gas-phase reaction ReO3Br → ReO3 + Br by r²SCAN-D4//PBE0-D3(BJ) → bond dissociation enthalpy at 298 K 363.1 kJ/mol
an O vacancy holding one H in amorphous Ga-Zn oxide (Ga:Zn = 2:1), mean over sites, Fermi level at the conduction band minimum, against ½O2 and ½H2 by DFT-r2SCAN (remark: a learned potential made the glass; not checked against measurements; some of its traps are shallow in r2SCAN, and may ionise in a larger cell) → formation energy (charge -1) 4.71 eV
Ti(NH)Br2* dissociation into TiBr2* and NH* on the N/Ti-terminated TiN(100) surface by optB88-vdW//rev-vdW-DF2 (remark: the same calculation in rev-vdW-DF2 missed its lab check; the saddle has no imaginary mode on a rigid slab; the barrier may be too low, as DFT didn't follow the whole path) → activation barrier from the adsorbed reactant 2.62 eV
Pca21-phase ZrO2 with Mo on 6.25% and vacancies on 3.12% of the cation sites, the vacancies compensating the dopant charge, stress-free, one quasi-random Zr29Mo2O64 cell, lowest unconstrained path found for polarization reversal in 32 formula units by DFT-r2SCAN (remark: not checked against measurements) → switching barrier 16.6 meV per formula unit
adsorbed W cluster of size n = 5 on Ta(110), lowest flat-lying form by r²SCAN+rVV10 → shortest W-W distance within the cluster 2.49 Å, shortest distance to a surface Ta atom 2.47 Å, net Bader charge on the cluster -2.02 e, net Hirshfeld spin moment on the cluster 0.0 μB, adhesion energy against the free cluster frozen in this shape (positive if bound) 21.78 eV
amorphous In-Ga-Zn oxide (In:Ga:Zn = 1:1:2), O atom (bonded to 1 In and 2 Zn; 3.61 Å from the defect) at interstitial H (charge +1; as a hydroxyl; nearest metals In at 2.5 Å, In at 2.6 Å, Zn at 2.7 Å, In at 2.8 Å and Zn at 2.8 Å) by DFT-r2SCAN (remark: not checked against measurements; a learned potential made the glass; without the cell's charged background, about 0.2 eV higher per unit of positive charge; with the core hole its sign may differ) → initial-state O 1s binding-energy shift (relative to its element's mean in the defect-free film) -0.16 eV, initial-state O 1s binding-energy shift (relative to the same atom without the defect) 0.01 eV
Al–ligand bond scission on Al-terminated Al3Ta(110) (Al(CH3CH(CH2)CH3)(CH3O)* → Al(CH3O)* + CH3CH(CH2)CH3*) by rev-vdW-DF2 (remark: this method missed its lab check; no saddle, and the path may rise further) → energy of the proposed path's top above the adsorbed reactant 1.09 eV
formation of adsorbed cyclopentadiene and H* from cyclo[CH2CH2CHCHCH]* on Ru(10-11) by harmonic transition-state theory on rev-vdW-DF2 (remark: this method missed its lab check on barriers) → log10 of the forward rate constant in s⁻¹ (200 °C) 12.7, log10 of the forward rate constant in s⁻¹ (300 °C) 12.9, log10 of the forward rate constant in s⁻¹ (400 °C) 12.9, log10 of the backward rate constant in s⁻¹ (300 °C, per site at unit coverages) 6.4
α-quartz SiO2 (P3221), Ga on Si's site, in its lowest form at each charge by DD-r²SCAN (remark: not checked against measurements) → relaxation volume (charge 0) 9.8 Å³
clean (110) surface of tungsten, reaction C5H14NSi* + NH3 → SiMe3(NMe2) + NH2* at a full inhibitor layer of (dimethylamino)trimethylsilane (bound by SiMe3(NMe2) → SiC5H14N* + ½ H2; 2.0 per nm²), 1.48 nm² cell by rev-vdW-DF2//r²SCAN+rVV10 (remark: r2SCAN+rVV10 missed its lab check on layers' densities and losses) → transition-state energy (relative to the separated reactants) 0.78 eV, reaction energy (from the separated reactants to the adsorbed products) -0.76 eV, reaction energy (from the separated reactants to the separated products) 0.00 eV, desorption energy of the gaseous product 0.76 eV
bare Mo(110), reaction MoOF4 → MoOF3* + F* at a full inhibitor layer of acetylacetone (enol) (bound by Hacac → C5H7O2* + ½ H2; 3.3 per nm²), 1.54 nm² cell by rev-vdW-DF2//r²SCAN+rVV10 (remark: not checked against measurements; other bonds change too; the top may be a constrained point on the way into the layer) → transition-state energy (relative to the separated reactants) 0.78 eV
reaction SiH3SiH2SiH2* → SiH2SiH2* + SiH3* on Si/Ti-terminated C54-TiSi2(131) (axes a < b < c) by rev-vdW-DF2 (remark: this method missed its lab check; a bond is so stretched that an adsorbate may be little more than its pieces; the path may not begin at the reactant's pose) → activation barrier from the adsorbed reactant 0.52 eV
β-Si3N4(0001) with 6.0 NH2 and 6.0 NH per nm², band of the symmetric C-H stretch of CH3 bonded to C (mixed with the symmetric C-H stretch of CH2 bonded to two C; one mode per cell) at the reacting site after the step N-H* + Si(nPr)Cl3 → N-Si(nPr)Cl2* + HCl, 1.5 nm² cell by rev-vdW-DF2 (remark: not checked against measurements; the product may have lower forms) → infrared intensity (per cell, field normal to the surface) 2.8 km/mol
reduced-density amorphous InGaZnO4 (ρ = 4.75 g cm⁻³), In atom (neighbours O at 2.10, 2.14, 2.27 and 2.44 Å; H at 1.78 Å; nearest metal Ga at 3.27 Å; 1.78 Å from the defect) at an O vacancy holding one H (charge -1; as H on metal; the missing O was bonded to 3 In; nearest metals In at 2.0 Å, In at 2.6 Å, In at 2.9 Å, Zn at 3.1 Å and In at 3.6 Å) by HSE06 ΔSCF on r²SCAN geometries (remark: not checked against measurements; a learned potential made the glass; metals trap two of the electrons, and in HSE06 such forms are almost never as stable as charge +1; without the cell's charged background, about 0.2 eV higher per unit of positive charge) → core-level In 3d binding-energy shift (relative to its element's mean in the defect-free film) 0.34 eV
InP, Cu in an interstitial position, in the lowest form on its migration path by DD-r²SCAN (remark: the same calculation in r2SCAN missed its lab check) → lowest principal value of the elastic dipole (positive if it expands the crystal) (charge +1, Fermi level at the valence band top) 3.4 eV, middle principal value of the elastic dipole (positive if it expands the crystal) (charge +1, Fermi level at the valence band top) 3.4 eV, highest principal value of the elastic dipole (positive if it expands the crystal) (charge +1, Fermi level at the valence band top) 4.6 eV
the gas-phase ion-pair formation e⁻ + Te(tBu)2 → Te(tBu)⁻ + tBu⁺ + e⁻ by ωB97M-V//ωB97X-D3(BJ) (remark: not checked against measurements) → thermochemical threshold energy at 0 K 6.74 eV
the gas-phase ion-pair formation e⁻ + SeMe(NHMe) → SeMe⁻ + NHMe⁺ (rearranged) + e⁻ by PBE0-D3(BJ)//ωB97X-D3(BJ) (remark: not checked against measurements) → thermochemical threshold energy at 0 K 6.62 eV
shorted MIM structure with rhodium-terminated RhAl(001) plates and a (001)-oriented P4mm PbTiO3 insulator, 17 cation planes thick, ending in TiO2, CsCl-type RhAl strained to fit the film, abrupt single-domain model by PBEsol with a finer k-mesh on r²SCAN+rVV10 geometries (remark: the same calculation in r2SCAN+rVV10 missed its lab check; the electrode is strained by up to 7.8%; carriers spilled into the film in r2SCAN+rVV10, so barriers and fields reflect a pinned band edge, not the interface; includes any change in the interface's bonding) → change in the electron barrier on polarization switching (pointing away from the electrode minus toward it) 0.93 eV
gas-phase reaction TaF4(OtBu) → TaF4(OH) + Me2C=CH2 by PBE0-D3(BJ) → magnitude of the transition state's imaginary frequency 233 cm-1, C-H distance in the transition state (breaking bond) 1.136 Å, O-C distance in the transition state (breaking bond) 2.719 Å, O-H distance in the transition state (forming bond) 1.829 Å
gaseous SiClBr3, name: tribromochlorosilane by r²SCAN-D4//ωB97X-D3(BJ) (remark: not checked against measurements) → adiabatic electron affinity 1.31 eV, anion vertical detachment energy 2.92 eV
the gas-phase dissociation OsO2⁺ → OsO + O⁺ by ωB97M-V//ωB97X-D3(BJ) (remark: not checked against measurements; spin-contaminated; a ground state's spin is unsure; lacks the spin-orbit correction) → dissociation energy at 0 K 9.96 eV
reaction Ru(dmbd)(CO)* → Ru(CO)* + dmbd* on Al-terminated RuAl(100), dmbd: 2,3-dimethylbutadiene by optB88-vdW//rev-vdW-DF2 (remark: the same calculation in rev-vdW-DF2 missed its lab check; a much lower path may exist; only an estimate, as no saddle converged) → activation barrier from the adsorbed reactant 1.40 eV
non-crystalline In–Ga–Zn oxide with [In]:[Ga]:[Zn] = 1:3:6, Zn atom (bonded to 3 O; 1.44 Å from the defect) at an O vacancy holding one H (charge -1; as H on metal; the missing O was bonded to 1 Ga and 3 Zn; nearest metals Zn at 1.4 Å, Zn at 1.4 Å, Zn at 1.6 Å, Zn at 3.4 Å and Zn at 3.4 Å) by LAK on r²SCAN geometries (remark: such values missed their lab check; a learned potential made the glass; metals trap two of the electrons, and in HSE06 such forms are almost never as stable as charge +1) → quadrupole coupling C_Q of ⁶⁷Zn 21.8 MHz
gas-phase reaction Al(CH3CH(CH3)O)I2 → AlHI2 + CH3C(CH3)O by PBE0-D3(BJ) (remark: not checked against measurements) → reaction enthalpy at 298 K 180.0 kJ/mol, reaction entropy at 298 K and 1 bar 174 J/(mol K)